- FeSn4 (111) [P4/mmm]: r2SCAN surface energy per unit area 0.69 J m⁻²